Simulation summary

TaNb3Be4B4 (P4_2cm, No. 101), (1 1 3) facet by DFT-r2SCAN → surface energy γ 3.6 J m⁻²
Fe3Sb (P6_3/mmc, No. 194), (10-10) facet by DFT-r2SCAN → surface energy γ 0.8 J m⁻²
Sr2Os2O7 (Fd-3m), (211) surface by DFT-r2SCAN (remark: may be polar) → surface energy γ 1.2 J m⁻²
PBr5 (P4/nmm, No. 129), (1 1 0) facet by r2SCAN+rVV10 → surface energy γ 0.2 J m⁻²
Th4AuAs3 (R-3m, No. 166), (01-15) facet by r2SCAN+rVV10 → surface energy γ 1.3 J m⁻²
Th2COSe (P3m1), (11-20) surface by DFT-r2SCAN → surface energy γ 1.2 J m⁻²
HfSe2S (P2_1/m, No. 11), (2 0 1) facet by r2SCAN+rVV10 (remark: perhaps lowered by a distortion) → surface energy γ 0.4 J m⁻²
FrHgSb (P6_3/mmc, No. 194), (11-24) facet by r2SCAN+rVV10 → surface energy γ 0.3 J m⁻²
Mg3Co2Ru (P-3m1, No. 164), (02-21) facet by DFT-r2SCAN → surface energy γ 1.2 J m⁻²
GdRuO4 (Pca2_1, No. 29), (1 0 0) facet by DFT-r2SCAN → surface energy γ 1.1 J m⁻²
YFe2B2 (I4/mmm), (103) surface by DFT-PBEsol → surface energy γ 2.3 J m⁻²
NaCdInSb2 (P2/m), (100) surface by r2SCAN+rVV10 → surface energy γ 0.4 J m⁻²
tetragonal Mo5Si3, (3 0 1) facet by DFT-r2SCAN → surface energy γ 2.6 J m⁻²
AlB2-type MnB2 (P6/mmm), (11-23) surface by DFT-r2SCAN → surface energy γ 2.1 J m⁻²
HgCdSi2P4 (I-4, No. 82), (1 0 0) facet by r2SCAN+rVV10 → surface energy γ 1.1 J m⁻²
CaMnNbN3 (Cc), (100) surface by DFT-r2SCAN → surface energy γ 1.0 J m⁻²